Compound & Symmetry & System & Theory & Remark & Result \\
\hline
β-Si3N4(0001) with 6.0 NH2 and 6.0 NH per nm² & - & Xe atom (no bond to the surface) of reacted XeF2 (split into Xe (with no bond to the surface), F (with no bond to the surface) and F (on Si)), coverage 0.67 per nm² & r²SCAN ΔSCF on r²SCAN+rVV10 geometries & its lab check passed, but had no case like this; other products may be lower & core-level Xe 3d5/2 binding energy (from the vacuum level of the adsorbate-free surface, calibrated to one measured line) 674.28 eV \\
aqueous conversion of [Ca(NH2OH)(H2O)7]²⁺ (square antiprismatic, singlet, ligand bound by 1 O on N, protonated at amine N) to [Ca(NH2OH)(H2O)8]²⁺ (tricapped trigonal prismatic, singlet, ligand bound by 1 amine N, protonated at O on N) & - & balanced by liquid water; ligand, in any protonation state: hydroxylamine & PBE0-D3(BJ)/SMD//B3LYP-D4 with no outer waters & not checked against measurements & standard Gibbs energy change at 25 °C 18.7 kJ/mol \\
free pair of neutral vanadium and mercury atoms & - & lowest state found, impact parameter b = 0, vs. E_cm & scalar-relativistic r²SCAN & not checked against measurements & distance of closest approach (at 300 eV) 0.877 Å; distance of closest approach (at 1000 eV) 0.648 Å; distance of closest approach (at 3000 eV) 0.4638 Å \\
amorphous mixed oxide of indium, gallium and zinc in the atomic proportions 5:1:6 & - & Zn atom (neighbours O at 1.97, 1.97, 1.98 and 2.11 Å; nearest metal Zn at 2.79 Å; 2.51 Å from the defect) at an O vacancy (charge +2; the missing O was bonded to 1 In and 3 Zn; nearest metals Zn at 1.8 Å, Zn at 2.4 Å, Zn at 2.5 Å, Zn at 2.9 Å and In at 3.2 Å) & LAK ΔSCF on r²SCAN geometries & not checked against measurements; a learned potential made the glass; without the cell's charged background, about 0.2 eV higher per unit of positive charge & core-level Zn 2p binding-energy shift (relative to its element's mean in the defect-free film) 0.05 eV \\
water attack with Si–N bond rupture, facilitated by H3PO4 in aqueous solution, on SiH-NH at a corner of the Si4(NH)6 cage (a silicon nitride cluster with H on all other corners) & - & associative pathway, 3 additional explicit waters, etchant concentration 1 mol/L & LC-ωPBE-D3(BJ)/SMD//B3LYP-D4 & this method missed its lab check; in ωB97M-V/SMD it lies below a neighboring minimum, so is no barrier from that side & Gibbs energy of the second transition state relative to the separated reactants (Si-N breaks and H transfer, 25 °C) -27.9 kJ/mol \\
epitaxial V strained to the in-plane lattice of Ni(110) & - & 3 atomic layers & r²SCAN+rVV10 & - & work function 4.09 eV; shortest distance from the first layer to substrate Ni 2.46 Å; Bader charge per atom of the first layer 0.56 e; magnitude of the top layer's Hirshfeld spin moment per atom 1.30 μB; top layer's d-band centre relative to the Fermi level 0.64 eV \\
GeSi3 & P-4m2, no. 115 & substitutional Bi on the Si site (Bi_Si), ordered alloy, Wyckoff 2g, site coordination 2 Si + 2 Ge, d_avg = 2.38 Å & DD-RSH-CAM & - & distance from the Bi atom to its nearest neighbour, Si (charge +1) 2.62 Å; displacement of the Bi atom from the lattice site (charge +1) 0.00 Å; distance from the Bi atom to its nearest neighbour, Si (charge 0) 2.64 Å; displacement of the Bi atom from the lattice site (charge 0) 0.03 Å \\
gaseous AlH(NHtBu) & - & name: (tert-butylamido)hydridoaluminium & r²SCAN-D4//ωB97X-D3(BJ) & not checked against measurements & vertical ionization energy 7.50 eV; adiabatic ionization energy 6.29 eV; vertical electron affinity 0.48 eV; adiabatic electron affinity 0.87 eV; anion vertical detachment energy 1.19 eV \\
InP & - & substitutional Pd on the In site (Pd_In) & r²SCAN+rVV10 with HSE06 band edges & less sure for a partly filled d or f shell & transition level above valence band (+1/0) 0.35 eV; transition level below conduction band (+1/0) 1.07 eV; transition level above valence band (0/-1) 0.71 eV; transition level below conduction band (0/-1) 0.70 eV \\
H interstitial near the amorphous HfO2/amorphous InGaZnO4 interface & - & 1.3 Å from interface 1 in a-HfO2, bonded to 1 O for q = +1 and to 2 Hf for q = -1, E_F at the VBM of a-InGaZnO4, relative to H2 molecules & DFT (r2SCAN) & one site in one model; not checked against measurements & formation energy (charge +1) -2.32 eV \\
monoclinic HfO2 & - & substitutional Fe on the Hf site (Fe_Hf), charge -2, spin 2, about C1 symmetry, nucleus: O with 2 Hf at 1.96 to 2.05 Å and 1 Fe at 2.09 Å, 2.09 Å from the atom with the most spin & hybrid DFT (HSE06) & - & net p spin on the atom (in its PAW sphere) 0.026 electrons \\
Co at the (11-21)[1-100] symmetric tilt boundary in hexagonal close-packed Ru & - & substituted for Ru, areal solute concentration 4.77 atoms/nm² & DFT (r2SCAN) & - & shortest Co-Ru distance 2.45 Å; Bader charge of the Co solute 0.26 e; expansion normal to the boundary, relative to the clean one -0.09 Å \\
Ga-Zn-O in the amorphous phase (Ga:Zn at. ratio 1:1) & - & Zn atom (neighbours O at 1.93, 1.97 and 2.03 Å; nearest metal Ga at 2.77 Å; 1.91 Å from the defect) at an O vacancy (charge +1; the missing O was bonded to 2 Ga and 2 Zn; nearest metals Ga at 1.9 Å, Zn at 1.9 Å, Zn at 2.5 Å, Zn at 3.0 Å and Ga at 3.1 Å) & HSE06 on r²SCAN geometries & a learned potential made the glass; this form is never the stable one in HSE06 & net s spin on the atom (in its PAW sphere) 0.029 electrons; net p spin on the atom (in its PAW sphere) 0.026 electrons; net d spin on the atom (in its PAW sphere) 0.007 electrons \\
Cl loss from SiH2Cl2* to form SiH2Cl* and Cl* on the Si-terminated (111) facet of C54-type TiSi2 already bearing 8.8 Br adatoms per nm² & - & 1.36 nm² surface supercell & harmonic transition-state theory on r²SCAN+rVV10//rev-vdW-DF2 & the same calculation in rev-vdW-DF2 missed its lab check on clean surfaces' barriers; the layer has a lower arrangement that the search missed; the surface itself rearranges; counts from the reactant's rearranged layer; the top may be too high, as its layer is in a higher form than the reactant's; the search may have missed a lower arrangement of the layer; may include a further rebuilding of the surface; the layer is metastable; only an estimate, as no saddle converged & log10 of the reaction probability per collision from the gas (300 °C, if the layer doesn't block it) -30.4 \\
reaction MoCp2Cl* → MoCp2* + Cl* on Mo(110) & - & - & harmonic transition-state theory on rev-vdW-DF2 & this method missed its lab check on barriers; the barrier may be far too high, as the path may not begin at the reactant's lowest pose & log10 of the forward rate constant in s⁻¹ (200 °C) 5.9; log10 of the forward rate constant in s⁻¹ (300 °C) 7.3; log10 of the forward rate constant in s⁻¹ (400 °C) 8.3; log10 of the backward rate constant in s⁻¹ (300 °C, per site at unit coverages) 4.9 \\
an isolated pair of neutral Co and Nb atoms & - & lowest electronic state found, spin-unrestricted & scalar-relativistic r²SCAN & - & expectation value of S² (0.6 Å apart) 6.01; expectation value of S² (0.7 Å apart) 2.09; expectation value of S² (0.8 Å apart) 2.12; expectation value of S² (0.9 Å apart) 2.19; expectation value of S² (1 Å apart) 2.27; expectation value of S² (1.1 Å apart) 1.31 \\
amorphous SiO2 with 4.1 OH per nm², carrying the product of O-H* + Ru(tmm)(CO)3 → O-Ru(CO)3(tmm·H)* & - & reaction Ru(CO)3(tmm·H)* + H2 → RuH(CO)3(tmm·H)* + H* (with that H on an atom that held the fragment), 1.45 nm² cell & rev-vdW-DF2//r²SCAN+rVV10 & not checked against measurements; a product has no bond to the surface, and might desorb; one patch of a glass that a learned potential made; other bonds change too; the slab has a lower form & reaction energy (from the separated reactants to the adsorbed products) -0.34 eV \\
gas-phase reaction CuF → Cu + F & - & - & PBE0-D3(BJ) & - & reaction enthalpy at 298 K 387.5 kJ/mol; reaction entropy at 298 K and 1 bar 99 J/(mol K) \\
OH-terminated amorphous Al2O3 (7.2 OH nm⁻²) & - & MoO2Cl2 adsorbed on a full inhibitor layer of butanoic acid (bound by nPrCOOH + OH* → C4H7O2* + H2O; 4.5 per nm²), 1.11 nm² supercell, gas pressure 10 Pa & transition-state theory on r²SCAN+rVV10 & not checked against measurements; one patch of a glass that a learned potential made; the slab has a lower form; with estimated vibrations & log10 of the equilibrium fractional coverage by the intact molecule, ignoring reactions (400 °C) -9.8 \\
β-Ga2O3 & C2/m, no. 12 & C–Ga defect pair (C_O–Ga_i), charge +1, at a 3-fold site of O and a 4-fold site of Ga, C1 but nearly Cs symmetry, local vibrational mode: the only one & HSE06 at r²SCAN's lattice & its lab check passed, but had no case like this & harmonic wavenumber 932 cm-1 \\
freestanding (011)-oriented Hf0.5Zr0.5O2 thin film 12 cation layers thick, cut from the ferroelectric orthorhombic Pca2_1 phase & - & polar axis: c, ordering: alternate Hf/Zr planes, supercell: 1×2, O²⁻ transferred from negative to positive face: 1 per 75 Å² & r²SCAN+rVV10 & not checked against measurements & spacing between cation layers 1 and 2 (counted from the polarization's positive face) 1.483 Å; spacing between cation layers 2 and 3 (counted from the polarization's positive face) 1.881 Å; spacing between cation layers 3 and 4 (counted from the polarization's positive face) 1.737 Å; spacing between cation layers 4 and 5 (counted from the polarization's positive face) 1.805 Å; spacing between cation layers 5 and 6 (counted from the polarization's positive face) 1.764 Å; spacing between cation layers 6 and 7 (counted from the polarization's positive face) 1.801 Å \\
Ga-Zn-O in the amorphous phase (Ga:Zn at. ratio 5:1) & - & O atom (bonded to 3 Ga at 1.87 to 1.97 Å), melt-quench model no. 2, without defects & r²SCAN with semicore states & such values missed their lab check; a learned potential made the glass & quadrupole coupling C_Q of ¹⁷O 6.32 MHz \\
free pair of neutral fluorine and aluminum atoms & - & spin-polarized (unrestricted), lowest state found & scalar-relativistic r²SCAN & - & expectation value of S² (0.35 Å apart) 2.02; expectation value of S² (0.4 Å apart) 2.02; expectation value of S² (0.45 Å apart) 2.02; expectation value of S² (0.5 Å apart) 2.02; expectation value of S² (0.6 Å apart) 2.01; expectation value of S² (0.7 Å apart) 2.02 \\
gas-phase dissociative electron attachment e⁻ + MeCH=NH → CH2CHNH + H⁻ & - & parent molecule: ethanimine & CCSD(T)//ωB97X-D3(BJ) & not checked against measurements & thermochemical threshold energy at 0 K 3.19 eV \\
clean GaN(10-10) & - & S atom (in SH; bonded to H, and to Ga of the surface) of reacted H2S (split into SH (on Ga) and H (on N)), adsorbed at an areal density of 1.01/nm² & PBEsol ΔSCF on r²SCAN+rVV10 geometries & not checked against measurements; other products may be lower & core-level S 2p3/2 binding-energy shift (relative to S bonded to 2 H in gaseous H2S) -3.15 eV \\
polar orthorhombic (Pca21) HfO2 with W on 6.25% of the cation sites and compensating vacancies on 3.12% of the cation sites & - & stress-free, one quasi-random Hf29W2O64 cell, uniform polarization reversal with oxygen crossing the cation planes, through Pbcm & r²SCAN+rVV10 & this method missed its lab check; real films switch at far lower fields & intrinsic coercive field from the path's steepest slope (forward) 19.1 MV/cm; intrinsic coercive field from the path's steepest slope (backward) 22.2 MV/cm \\
amorphous InGaZnO4 of low density (4.75 g/cm³) & - & O atom (bonded to 2 In and 1 Zn at 1.89 to 2.12 Å), defect-free, quenched sample 4 & LAK on r²SCAN geometries & such values missed their lab check; a learned potential made the glass & quadrupole coupling C_Q of ¹⁷O 4.94 MHz \\
pristine W(100) & - & one impact of a neutral 8 eV He atom, projectile launched perpendicular to the surface, aimed to miss one top-layer tungsten atom by 1.81 Å and another by 1.89 Å, 0 K target, depths taken from the highest host atom, negative above it & r²SCAN molecular dynamics & one trajectory, not a mean & kinetic energy of the slab (at 111.9 fs) 0.62 eV \\
amorphous In-Ga-Zn oxide (In:Ga:Zn = 1:2:1) & - & O atom (bonded to 1 In, 1 Ga and 1 Zn; 2.88 Å from the defect) at an O vacancy holding two H (charge +2; as one H on metal and a hydroxyl; the missing O was bonded to 1 In, 2 Ga and 1 Zn; nearest metals Ga at 1.7 Å, Ga at 2.2 Å, In at 2.4 Å, Zn at 2.5 Å and Zn at 3.6 Å) & DFT (r2SCAN) & such values missed their lab check; a learned potential made the glass; the sign means little, as η is near 1 & quadrupole coupling C_Q of ¹⁷O 4.72 MHz; field-gradient asymmetry η 0.97 \\
CoSi2 & - & [11-2]-oriented open step edge on the (111) face, fluorite structure, unreconstructed, terrace ending in a whole Si-Co-Si layer, one layer high, from the vicinal (132) surface with terraces 7.5 Å wide, second lowest-energy edge termination in PBEsol at midway chemical potentials, whose least coordinated atom is Si with 5 neighbours, stoichiometric, for the Si atom with 6 neighbours within 2.76 Å & DFT-PBEsol & - & outward displacement from the bulk site (normal to the vicinal surface) -0.17 Å; mean change in its bond lengths from the bulk -2.9 % \\
V_O in a-In-Zn-O (In:Zn = 1:5) & - & mean over 9 sampled sites, local environment of O: 1 In + 3 Zn & hybrid DFT (HSE06) & a learned potential made the glass; not checked against measurements; the RPA puts such levels lower in energy; some of its traps are shallow in r2SCAN, and may ionise in a larger cell & transition level below conduction band (+2/0) -0.47 eV; transition level below conduction band (+2/0, after any downhill hop at each charge) -0.58 eV \\
gaseous Fe(CO)3(NH3)⁺ & - & quartet, cation of: amminetricarbonyliron & ωB97M-V//ωB97X-D3(BJ) & a ground state's spin is unsure & electronic energy of the doublet relative to the quartet 0.22 eV \\